- amorphous InGaZnO4 of low density (5.24 g/cm³), Zn atom (bonded to 5 O; 3.54 Å from the defect) at an O vacancy holding two H (charge 0; as two H on metals; the missing O was bonded to 2 Ga and 2 Zn; nearest metals Ga at 1.8 Å, Zn at 2.1 Å, Ga at 2.7 Å, Zn at 2.7 Å and Zn at 3.6 Å): DFT (r2SCAN) (remark: not checked against measurements; a learned potential made the glass; includes a lasting rearrangement of the glass; with the core hole its sign may differ) initial-state chemical shift of the Zn 1s binding energy from its mean in the defect-free film -0.45 eV, ΔEB(Zn 1s, initial state) with respect to the same site in the defect-free cell -0.12 eV